Calculated properties

Crystal & System & Theory & Average nearest-neighbor distance ⟨d$_{NN}$⟩ [Å] & Height difference Δz between the highest and lowest atoms [Å] & Length of lattice vector a [Å] & Lattice parameter b [Å] & ⟨d$_{NN}$⟩ (Zn site, 4-fold coordination) [Å] \\
\hline
Sn$_{5}$ZnO$_{6}$ & 2D sheet & PBEsol & 2.125 & 2.514 & 3.969 & 10.93 & 1.994 \\